First-principles data

[HSE06] ordered InSe0.5S0.5 in #187, Si_In (next to 1 In and 3 Se), +0.8% equibiaxial strain parallel to (0001), Si doping level 25% (remark: doubtful): net spin moment of the cell = 0.040 μB, largest spin moment on one atom = 0.012 μB
[PBEsol] ZnO in F-43m, (110) surface, 4.8 Å film: surface energy = 1.08 J/m²
[MACE-MPA-0+D3(BJ) (machine-learned potential)] InN(10-10) slab, 9.2 Å thick layer: surface energy = 1.56 J/m²
[LDA] purple plague (Al2Au): density of states within about 0.2 eV of the Fermi level = 0.308 states/eV per atom, mean Fermi velocity = 10.83 10⁵ m/s